Crystal & Symmetry & Theory & Result & experiment \\
\hline
orthorhombic Al3Zr2 & Fdd2 & DFT (r2SCAN) & electron-phonon interaction constant lambda 0.319; electronic mean free path at T = 300 K 6.048 nm & - \\
B4P2AsSb & P3m1 & GFN1-xTB (tight binding) & V/N 13.4 Å^3/atom & - \\
L12 Pt3Hf & - & DFT-PBEsol & ΔEf -1.09 eV atom⁻¹ & Pt3Hf (P63/mmc): formation enthalpy -513 kJ/mol (298 K) \\
LaYGa2 & Amm2 & DFT (r2SCAN) & ρ(300 K) 88.2 μΩ cm & - \\